| compound | space group | system | theory | remark | defect formation enthalpy ΔH_f [eV] |
|---|---|---|---|---|---|
| TiAl2 | Cmcm | neutral Al vacancy (next to 8 Al and 4 Ti), 36-atom cell, Ti-rich | r2SCAN | doubtful: it includes the strain energy of another functional's geometry | 1.79 |
| GeSb₂Te₄ | - | neutral antimony monovacancy (V_Sb) (site 1 of 2) in a sheet, 28-site supercell, all Δμ = 0 relative to the elemental phases | r2SCAN | doubtful: it includes the strain energy of another functional's geometry | 0.94 |